Simulation summary

At the RPBE ΔSCF on r2SCAN+rVV10 geometries level, a C atom (in C2H6N; bonded to 3 H and N; one of 2 alike) of the adsorbed product of the step Hf(NMe2)4 → Hf(NMe2)3* + NMe2* on bare Ta(110) (coverage 0.81 per nm²) (remark: not checked against measurements; the product may have lower forms) shows a core-level C 1s binding-energy shift (relative to C bonded to 3 H and N in gaseous Hf(NMe2)4, a mean over 8 such atoms, after adding the adsorbate-free surface's work function) of -0.76 eV.
At the rev-vdW-DF2//r2SCAN+rVV10 level, the etch step H(g) → H (on the site's neighbour Si), with the surface's Si-Si parted (the first reaction of H• near the Si-Si back bond of (*Si)2(*SiH)SiH; biaxially strained by +2%) on Si(100)-(2×1):H with one H per dimer atom (supercell cross-section 1.23 nm²) (remark: not checked against measurements) shows a reaction energy (from the separated reactants to the product) of -1.13 eV.
At the ωB97X-D3(BJ) level, the product complex of the gas-phase protolysis WOCl3F + HCl → WOCl4 + HF (singlet) shows an entropy at 298 K and 1 bar relative to the separated reactants of -128.6 J/(mol K) and a total Hirshfeld charge on the first reactant's atoms of -0.06 e.
According to rev-vdW-DF2, an ordered monolayer of the phosphonic acid C11H25O3P (R-PO(OH)2 → RPO3H* + ½ H2, R = undecyl) on bare Ni(111) (4.81 molecules per nm², 1 per cell) (remark: not checked against measurements) has a reaction energy per molecule (from the uncoated surface and the gas, negative if favourable) of -2.33 eV, a reaction energy per area (from the uncoated surface and the gas, negative if favourable) of -11.2 eV/nm² and a work function of the uncoated surface of 5.36 eV.
According to r2SCAN, the recoil ejection of Cl from the surface of surface obtained by adding 1.1 Cl atoms per nm² to bare Al(110) (topmost Cl, bonded to 1 surface Al atom, initial velocity along the outward normal, 0.90 nm² supercell, T = 0 K) (remark: this method missed its lab check on differences between elements' cohesive energies) has a frozen-atom removal energy (to take neutral Cl far away with every atom frozen) of 3.83 eV.
According to LDA, RP-phase Ca₅Zr₄O₁₃ (stress-free crystal, space group 36 (Cmc21), undistorted RP cell directions, a no longer than b) (remark: not checked against measurements) has a mean bond angle at the anions that join octahedra of 144.3 degrees and a largest deviation of a cell angle from 90° of 2.0 degrees.
At the PBEsol level, Ba,Ta-codoped polar orthorhombic ZrO₂ (Pca2₁) with 6.25% Ba and 12.5% Ta on the cation sites (zero stress, single Zr₂₆Ta₄Ba₂O₆₄ SQS, single domain, axis 1 ∥ long axis, axis 3 ∥ P (fluorite reference)) (remark: not checked against measurements) shows a piezoelectric constant e33 of -1.61 C/m², a piezoelectric constant e31 of -2.17 C/m², a piezoelectric constant e32 of -2.27 C/m², a piezoelectric constant e15 of -0.32 C/m² and a piezoelectric constant e24 of 0.64 C/m².
According to rev-vdW-DF2, CH₃C(CH₂)NH₂* → CH₃C(CH)NH₂* + H* on Al/Cu-terminated θ-CuAl₂(101) (remark: not checked against measurements) has a reaction energy (each species adsorbed separately) of -0.04 eV.